Computed values

wurtzite MgO in P63mc by SevenNet-0+D3(BJ) (machine-learned potential) -> formation enthalpy -2.73 eV/atom; vs experiment: MgO (Fm-3m): formation enthalpy -601.6 kJ/mol
Ti4AlSi3 in Pm by PBE (remark: doubtful: it includes the strain energy of another functional's geometry) -> formation enthalpy -0.65 eV/atom
In5GaTe2Se4 in Cm by PET-OMat-S+D3(BJ) (machine-learned potential) -> formation enthalpy -0.41 eV/atom
IrPtSi2 in P21/m, monoclinic by PBE (remark: doubtful: it includes the strain energy of another functional's geometry) -> formation enthalpy -0.73 eV/atom
BaSn3 in P63/mmc, hexagonal by PBE+D3(BJ) -> formation enthalpy -0.50 eV/atom; vs experiment: formation enthalpy -194.6 kJ/mol
MnFe2Ni3 in Pmmm, orthorhombic by PET-OMat-S (machine-learned potential) -> formation enthalpy -0.04 eV/atom
beta-Y2Si2O7 in C2/m by SevenNet-0 (machine-learned potential) -> formation enthalpy -3.26 eV/atom
Ti2PtNiSi4 in Pm by RPBE -> formation enthalpy -0.47 eV/atom
Mg5Al2 in C2/m, monoclinic by LDA (remark: doubtful: it includes the strain energy of another functional's geometry) -> formation enthalpy 0.05 eV/atom
Bi2Sb2Se3Te3 in Cm, monoclinic by PBE+D3(BJ) -> formation enthalpy -0.23 eV/atom
YMn6Sn5Ge in P-6m2, hexagonal by MACE-MPA-0 (machine-learned potential) -> formation enthalpy -0.18 eV/atom
MgCdZnO3 in C2/m, monoclinic by PBEsol -> formation enthalpy -1.70 eV/atom
ScGaAl6N8 in P1 by PW91 (remark: doubtful: it includes the strain energy of another functional's geometry) -> formation enthalpy -1.29 eV/atom
TaNbCN in Cm, monoclinic by PBE -> formation enthalpy -0.73 eV/atom
AuTl2 in I4/mcm, tetragonal by PBE+D3(BJ) (remark: doubtful: it includes the strain energy of another functional's geometry) -> formation enthalpy 0.03 eV/atom
Ti4Pt4Si3Ge in P-43m, cubic by PBEsol -> formation enthalpy -0.96 eV/atom
LaIrSi3 in I4mm, tetragonal by PBE (remark: doubtful: it includes the strain energy of another functional's geometry) -> formation enthalpy -0.79 eV/atom
HfTa3Se8 in Pmmm, orthorhombic by r2SCAN (remark: doubtful: it includes the strain energy of another functional's geometry) -> formation enthalpy -0.85 eV/atom
InGaO3 in R-3, rhombohedral by PBE -> formation enthalpy -1.65 eV/atom
Ti3CoPd2Ge3 in Amm2, orthorhombic by SevenNet-0 (machine-learned potential) -> formation enthalpy -0.71 eV/atom
Ru2GeSi in P21 by optB86b-vdW (remark: doubtful: it includes the strain energy of another functional's geometry) -> formation enthalpy -0.40 eV/atom
WMo2 in Fmmm, orthorhombic by PW91 -> formation enthalpy 0.00 eV/atom
TiMoN2 in P-6 by PBEsol -> formation enthalpy -1.13 eV/atom
Cu2WS2Se2 in Fmm2, orthorhombic by rev-vdW-DF2 (remark: doubtful: it includes the strain energy of another functional's geometry) -> formation enthalpy -0.40 eV/atom
HfZrGeSiO8 in I-4 by PBEsol -> formation enthalpy -2.96 eV/atom
Zn3SSeTe in P3m1, trigonal by PBE -> formation enthalpy -0.62 eV/atom
C54 TiGe2 by LDA (remark: doubtful: it includes the strain energy of another functional's geometry) -> formation enthalpy -0.51 eV/atom
TlAgAl2F8 in I4/mmm, tetragonal by PBEsol -> formation enthalpy -2.77 eV/atom
Na2LiRh3O6 in C2/m, monoclinic by PBEsol -> formation enthalpy -1.20 eV/atom
AuCuSn2 in Pnnm, orthorhombic by optB88-vdW (remark: doubtful: it includes the strain energy of another functional's geometry) -> formation enthalpy -0.10 eV/atom
Au2Ag5PdIn2 in Pm, monoclinic by PBEsol -> formation enthalpy -0.04 eV/atom
HfZrNbN3 in Imm2, orthorhombic by LDA (remark: doubtful: it includes the strain energy of another functional's geometry) -> formation enthalpy -1.94 eV/atom